TaPF [Cmmm] / r2SCAN / mean density of states in a window of roughly ±0.2 eV centred on EF 0.373 states/eV per atom